Computed values

BiRuO₃ (space group R3m, rhombohedral) / SevenNet-0 (machine-learned potential) (remark: doubtful: it relaxed to a cell whose proportions differ from the given one's by over 8%) / volume: 14 Å³/atom